[LDA] Ta5W(110) surface (P4/mmm, no. 123), 6.9 Å film: density of states N(E) averaged over approximately E_F ± 0.2 eV = 1.127 states/eV per atom
[PBEsol] Zr3Ti2Zn (P4/mmm, no. 123): density of states N(E) averaged over approximately E_F ± 0.2 eV = 1.303 states/eV per atom
[BEEF-vdW] Mg3Ni2In2(10-11) surface (R-3m, no. 166), 11.5 Å film: density of states N(E) averaged over approximately E_F ± 0.2 eV = 0.478 states/eV per atom
[r2SCAN] CoCuAl3 (R3m, no. 160): density of states N(E) averaged over approximately E_F ± 0.2 eV = 0.380 states/eV per atom, electron spin polarization in an energy window around E_F = -26.82 %, maximum local spin moment = 1.717 μB
[HISS] TiAs2-type hafnium diantimonide(010) surface, 3.7 Å film (remark: doubtful): density of states N(E) averaged over approximately E_F ± 0.2 eV = 0.498 states/eV per atom
[PBEsol] TiNiCu2, thin film exposing the (001) face, about 10 Å thick ({001} on the underlying tetragonal axes): density of states N(E) averaged over approximately E_F ± 0.2 eV = 0.697 states/eV per atom
[TM] SrInP(100) surface (P4/nmm, no. 129), 10.7 Å film: density of states N(E) averaged over approximately E_F ± 0.2 eV = 0.383 states/eV per atom
[SOGGA] VHfTaC3(110) surface (I4mm, no. 107), 4.4 Å film: density of states N(E) averaged over approximately E_F ± 0.2 eV = 0.470 states/eV per atom
[optB88-vdW] Sr2In3Bi2(110) surface (C2/m, no. 12), 4.7 Å film (remark: doubtful): density of states N(E) averaged over approximately E_F ± 0.2 eV = 0.419 states/eV per atom
[HSE06] YRhNiB2C(100) surface (I-4m2, no. 119), 7.2 Å film: density of states N(E) averaged over approximately E_F ± 0.2 eV = 0.206 states/eV per atom
[r2SCAN] W2MoGe3Si3(110) surface (I4mm, no. 107), 9.2 Å film: density of states N(E) averaged over approximately E_F ± 0.2 eV = 0.482 states/eV per atom
[r2SCAN+SOC] Y5S6 (C2/m), (010) surface, 11.5 Å film (remark: doubtful: the average over energy may be far from the value at the Fermi level itself, and can even change the other way): density of states N(E) averaged over approximately E_F ± 0.2 eV = 0.426 states/eV per atom
[HSE06] Ag2TcBr6 (R-3), sheet, 2 layers (remark: doubtful: the cells may be in different spin or electronic states, so their differences needn't come from the stated change): density of states N(E) averaged over approximately E_F ± 0.2 eV = 0.641 states/eV per atom
[HSEsol] IrRhCo2(100) surface (I-4m2, no. 119), 7.2 Å film: density of states N(E) averaged over approximately E_F ± 0.2 eV = 0.427 states/eV per atom, electron spin polarization in an energy window around E_F = -14.93 %, maximum local spin moment = 2.274 μB
[r2SCAN] Mn5Ir (P-62m), (10-10) surface, 15.1 Å film: density of states N(E) averaged over approximately E_F ± 0.2 eV = 1.087 states/eV per atom
[PBEsol] Nb2CoNi3(10-10) surface (P63/mmc, no. 194), 8.2 Å film: density of states N(E) averaged over approximately E_F ± 0.2 eV = 1.410 states/eV per atom, electron spin polarization in an energy window around E_F = -0.97 %, maximum local spin moment = 0.307 μB
[PBEsol] CoCu2Al(010) surface (C2/m, no. 12), 4.0 Å film (remark: doubtful): density of states N(E) averaged over approximately E_F ± 0.2 eV = 0.751 states/eV per atom, electron spin polarization in an energy window around E_F = -33.97 %, maximum local spin moment = 1.469 μB
[LDA] rock-salt cerium monoxide(110) surface, 12.2 Å film: density of states N(E) averaged over approximately E_F ± 0.2 eV = 2.713 states/eV per atom
[vdW-DF] TiTa2W2Mo4 (C2/m), (100) surface, 19.2 Å film: density of states N(E) averaged over approximately E_F ± 0.2 eV = 0.696 states/eV per atom
[LDA] KTiS2 (R3m, no. 160): density of states N(E) averaged over approximately E_F ± 0.2 eV = 0.748 states/eV per atom, Fermi-surface average of v_F = 2.595 10⁵ m/s
[r2SCAN] LaNi2In(11-20) surface (R-3m, no. 166), 8.8 Å film: density of states N(E) averaged over approximately E_F ± 0.2 eV = 0.712 states/eV per atom
[LDA] AuAg4In(11-20) surface (P3m1, no. 156), 8.9 Å film (remark: doubtful): density of states N(E) averaged over approximately E_F ± 0.2 eV = 0.358 states/eV per atom
[r2SCAN] AgSnBi (R-3m, no. 166): density of states N(E) averaged over approximately E_F ± 0.2 eV = 0.268 states/eV per atom
[HSE06] CoAg (P3m1), (11-20) surface, 6.7 Å film (remark: doubtful: the cells may be in different spin or electronic states, so their differences needn't come from the stated change): density of states N(E) averaged over approximately E_F ± 0.2 eV = 0.233 states/eV per atom, electron spin polarization in an energy window around E_F = -5.58 %, maximum local spin moment = 2.207 μB